DFT results

Calculations on Ga4SeS3 [P3m1] with PET-MAD-S 1.6+D3(BJ) (machine-learned potential) yield a mean atomic volume of 22.1 Å³/atom. With r²SCAN, we obtain for Cd2MgS3 [P3m1] a conduction-band effective mass of 0.19 m0. Calculations on Ni2TmB2C [I4/mmm] (sheared by +1.5% between the [001] and [100] axes) with GGA-PBE yield a mean NN distance of 1.853 Å, a minimum first-shell coordination distance d_min of Ni of 2.082 Å and a maximum first-shell bond length around nickel of 2.091 Å. With GGA-PBE, we obtain for SnGeSi [Cm] (-1.6% (001) biaxial strain) an energy relative to the unstrained structure of 5.204 meV per atom and a mean in-plane normal stress in the tension-positive convention of -1.955 GPa. Calculations on GaCd3 [R-3m] with LAK yield a D(E) averaged from about 0.2 eV below to about 0.2 eV above E_F of 0.363 states/eV per atom and a Fermi velocity averaged over the Fermi surface of 9.090 10⁵ m/s. Calculations on Zn6SeS2Te3 [P31m] with Stillinger-Weber (force field) (remark: without LO-TO splitting) yield an ω_max(Γ) of 412 cm-1. With PBEsol0, we obtain for Sn2GeSi [R3m] (under 1.5 GPa) a calculated energy band gap of 1.19 eV. With SevenNet-0 (machine-learned potential), we obtain for RbCaBr3 [Pm-3m] a formation enthalpy of -2.05 eV atom⁻¹.